| crystal | case | theory | remark | result |
|---|---|---|---|---|
| Ta in place of one Mo atom 5.2 Å below the Mo(111) surface | - | r²SCAN+rVV10 on rescaled rev-vdW-DF2 geometries | the same calculation in rev-vdW-DF2 missed its lab check on pure metals | ΔE_sub (Ta from Ta(s), Mo to Mo(s)) -0.39 eV |
| single Ag-for-Si substitution 5.0 Å under the mixed Si–Ti termination of TiSi(210) | lattice constants b < c < a | rev-vdW-DF2 | this method missed its lab check on pure metals | ΔE_sub (Ag from Ag(s), Si to Si(s)) 2.44 eV |
| substitutional Rh on one Si site 4.1 Å below the Si-terminated NbSi₂(101̄2) surface | - | r²SCAN+rVV10 on rescaled rev-vdW-DF2 geometries | the same calculation in rev-vdW-DF2 missed its lab check on pure metals | ΔE_sub (Rh from Rh(s), Si to Si(s)) 1.49 eV |
| Al/Ru-terminated RuAl(110) slab with Ir substituted for one of its top-layer Ru atoms | - | r²SCAN+rVV10 on rescaled rev-vdW-DF2 geometries | the same calculation in rev-vdW-DF2 missed its lab check on pure metals; the slab may have a lower magnetic state | ΔE_sub (Ir from Ir(s), Ru to Ru(s)) -0.91 eV; E_seg (vs. equivalent site 4.2 Å deep, negative when this site is preferred) 0.06 eV |
| single Ir-for-Ru substitution in the uppermost atomic plane of Ru(101̄0) | - | r²SCAN+rVV10 on rescaled rev-vdW-DF2 geometries | the same calculation in rev-vdW-DF2 missed its lab check on pure metals | ΔE_sub (Ir from Ir(s), Ru to Ru(s)) -0.37 eV; E_seg (vs. equivalent site 4.6 Å deep, negative when this site is preferred) -0.12 eV |
| one substitutional Ni at a first-layer Ti site on Si/Ti-terminated TiSi₂(131) (C54 structure) | crystal axes a, b, c in order of increasing length | BEEF-vdW on rescaled rev-vdW-DF2 geometries | the same calculation in rev-vdW-DF2 missed its lab check on pure metals | Ni-for-Ti replacement energy (reference states: ferromagnetic solid for Ni, elemental solid for Ti) -0.03 eV; E_seg (vs. equivalent site 4.6 Å deep, negative when this site is preferred) -1.71 eV |
| substitutional Nb on one Al site 2.9 Å below the Al-terminated NiAl(100) surface | - | BEEF-vdW on rescaled rev-vdW-DF2 geometries | the same calculation in rev-vdW-DF2 missed its lab check on pure metals; the clean slab may be magnetic | ΔE_sub (Nb from Nb(s), Al to Al(s)) 1.47 eV |
| substitutional Rh on one Si site 1.9 Å below the Si-terminated TaSi₂(101̄2) surface | - | rev-vdW-DF2 | this method missed its lab check on pure metals | ΔE_sub (Rh from Rh(s), Si to Si(s)) 0.71 eV; E_seg (vs. equivalent site 4.2 Å deep, negative when this site is preferred) -0.43 eV |
| single In_Co defect in the first atomic layer of CoSi₂(110) (Co/Si termination) | off-site relaxation of In | BEEF-vdW on rescaled rev-vdW-DF2 geometries | the same calculation in rev-vdW-DF2 missed its lab check on pure metals | substitution energy of In for Co (In referenced to gas-phase InH₃ minus 3/2 H₂, Co to ferromagnetic bulk Co) -1.29 eV; E_seg (vs. equivalent site 3.8 Å deep, negative when this site is preferred) -3.17 eV |
| Zr-doped Cu(100) (one substitutional dopant, site 3.6 Å below the surface) | - | RPBE on rescaled rev-vdW-DF2 geometries | the same calculation in rev-vdW-DF2 missed its lab check on pure metals | ΔE_sub (Zr from Zr(s), Cu to Cu(s)) 0.38 eV; E_seg (vs. equivalent site 5.4 Å deep, negative when this site is preferred) 0.09 eV |